Computed values

## MgZnSi2O6 (space group R3), Sb substituting for Si (site 1 of 2), 1 in 8
PBE+D3 results
total magnetic moment per cell: 0.999 μ_B
largest atomic spin magnetic moment: 0.398 μ_B

## ordered In₀.₅Ga₀.₅S (space group P3̄m1, no. 164), free-standing 2D crystal, 2 layers
PBE+D3(BJ) results
mean nearest-neighbor separation: 2.446 Å
vertical height h between the lowest and highest atoms: 12.87 Å
average spacing between neighboring layers: 8.033 Å

## 3C-SiC (space group F-43m), (110) surface, 4.6 Å film, hydrogen-capped
optB88-vdW results
remark: doubtful: it includes the strain energy of another functional's geometry
surface energy referenced to the bulk and molecular H₂: 0.034 J/m²

## (010)-oriented titanium digermanide surface (space group Immm, no. 71), 8.8 Å film
GGA-PBEsol results
remark: doubtful
density of states N(E) averaged over approximately EF ± 0.2 eV: 0.464 states/eV per atom